Computed values

| Formula | System | Method | ZPE(TS) − ZPE(adsorbed reactant) [eV] | ΔZPE (separated reactants → TS) [eV] | ΔZPE for reactant adsorption [eV] | ΔZPE of reaction (isolated reactants to isolated products) [eV] |
|---|---|---|---|---|---|---|
| hydrogen-terminated germanium (111) with one Ge-H bond per top-layer atom | etch step (*Ge)SiBr3 + HF(g) → *GeH + SiBr3F(g) (HF breaking the last Si-Ge back bond), 1.25 nm² cell | r2SCAN+rVV10 | -0.13 | -0.09 | 0.04 | 0.01 |